Computed values

Within HSE06, a K_{As} center in α-As2Te3 (4i lattice site, nearest-neighbour shell of 3 Te atoms, mean separation 2.67 Å) is found to have a shortest K–Te bond length, q = 0 of 3.30 Å, a potassium displacement from the lattice site in the 0 charge state of 0.65 Å, a shortest K–As bond length, q = -2 of 3.20 Å and a potassium displacement from the lattice site in the -2 charge state of 0.91 Å.